We ran r2SCAN+rVV10 on Sc,Cl-codoped monoclinic Hf0.5Zr0.5O2 (P21/c) with Sc on 6.25% of cation sites and Cl on 3.12% of anion sites (no applied stress, one SQS realization with cell contents Hf15Zr15Sc2O62Cl2) (remark: not checked against measurements) and found that its mean optical permittivity is 4.81.
When Ga,Sc-codoped m-Hf0.5Zr0.5O2 (P21/c), 3.12% Ga and 3.12% Sc per cation site, compensating V_O on 1.56% of O sites (no applied stress, one SQS realization with cell contents Hf15Zr15GaScO63) is calculated with DFT (PBEsol) (remark: not checked against measurements), the mean optical permittivity is 5.08.
We ran r2SCAN+rVV10 on polar orthorhombic (Pca21) Hf0.5Zr0.5O2 with Ge on 6.25% of the cation sites and Ce on 6.25% of the cation sites (no applied stress, one SQS realization with cell contents Hf14Zr14Ge2Ce2O64) (remark: not checked against measurements) and found that its mean optical permittivity is 4.99.
When Ga-substituted polar orthorhombic Hf0.75Zr0.25O2 with Ga on 12.5% of cation sites and 3.12% of the O sites vacant to compensate it (no applied stress, one SQS realization with cell contents Hf21Zr7Ga4O62) is calculated with DFT (r2SCAN) (remark: not checked against measurements; the polar phase is strongly distorted), the mean optical permittivity is 4.63.
We ran DFT (r2SCAN) on monoclinic (P21/c) ZrO2 with Sc on 12.5% of the cation sites and W on 6.25% of the cation sites (stress-free, one quasi-random Zr26Sc4W2O64 cell) (remark: not checked against measurements) and found that its mean optical permittivity is 4.95.
When Ho-substituted m-phase Hf0.5Zr0.5O2 (P21/c) with a Ho cation fraction of 12.5% and a compensating O-vacancy fraction of 3.12% (no applied stress, one SQS realization with cell contents Hf14Zr14Ho4O62) is calculated with DFT-LDA (remark: not checked against measurements), the mean optical permittivity is 4.99.
When polar orthorhombic (Pca21) Hf0.5Zr0.5O2 with Tm on 6.25% of the cation sites and compensating vacancies on 1.56% of the O sites (stress-free, one quasi-random Hf15Zr15Tm2O63 cell) is calculated with DFT (PBEsol) (remark: not checked against measurements), the mean optical permittivity is 5.25.
We ran DFT (r2SCAN) on HfO2 in the tetragonal P42/nmc structure with Ba replacing 6.25% of the cations, charge-balanced by vacancies on 3.12% of the O sites (+2% biaxial strain relative to the polar phase's (111) plane, lowest-energy orientation for this phase, one Hf30Ba2O62 SQS cell) (remark: not checked against measurements; the tetragonal cell is distorted, and is tetragonal only on average) and found that its mean optical permittivity is 4.60.
We ran hybrid DFT (HSE06) on La,Si-codoped m-HfO2 (P21/c), 12.5% La and 6.25% Si per cation site, compensating V_O on 3.12% of O sites (no applied stress, one SQS realization with cell contents Hf26La4Si2O62) (remark: not checked against measurements; the monoclinic phase is strongly distorted; a more distorted form of the stress-free monoclinic phase is lower) and found that its mean optical permittivity is 4.10.
When monoclinic (P21/c) HfO2 with Y on 6.25% of the cation sites, Ce on 3.12% of the cation sites and compensating vacancies on 1.56% of the O sites (stress-free, one quasi-random Hf29Y2CeO63 cell) is calculated with DFT (PBEsol) (remark: not checked against measurements), the mean optical permittivity is 4.99.
When Mg-substituted polar orthorhombic Hf0.75Zr0.25O2 with Mg on 3.12% of cation sites and 1.56% of the O sites vacant to compensate it (no applied stress, one SQS realization with cell contents Hf23Zr8MgO63) is calculated with hybrid DFT (HSE06) (remark: not checked against measurements), the mean optical permittivity is 4.42.
We ran DFT-LDA on monoclinic HfO2, space group P21/c, with Ca on 3.12% and Ta on 6.25% of cation sites (no applied stress, one SQS realization with cell contents Hf29Ta2CaO64) (remark: not checked against measurements) and found that its mean optical permittivity is 5.03.
We ran hybrid DFT (HSE06) on polar orthorhombic (Pca21) ZrO2 with Ba on 6.25% of the cation sites and Ta on 12.5% of the cation sites (no applied stress, one SQS realization with cell contents Zr26Ta4Ba2O64) (remark: not checked against measurements) and found that its mean optical permittivity is 4.72.
When Hf0.25Zr0.75O2 in the tetragonal P42/nmc structure with Gd replacing 6.25% of the cations, charge-balanced by vacancies on 1.56% of the O sites (no applied stress, one SQS realization with cell contents Zr23Hf7Gd2O63) is calculated with DFT (r2SCAN) (remark: not checked against measurements), the mean optical permittivity is 4.93.
We ran DFT (r2SCAN) on ZrO2 in the tetragonal P42/nmc structure with Sc replacing 12.5% of the cations, charge-balanced by vacancies on 3.12% of the O sites (0% biaxial strain relative to the polar phase's (111) plane, lowest-energy orientation for this phase, one Zr28Sc4O62 SQS cell) (remark: not checked against measurements) and found that its mean optical permittivity is 4.98.
When HfO2 in the tetragonal P42/nmc structure with La replacing 3.12% of the cations and H replacing 1.56% of the anions (no applied stress, one SQS realization with cell contents Hf31LaO63H) is calculated with DFT-LDA (remark: not checked against measurements; the cell is held, and may deform if free), the mean optical permittivity is 5.23.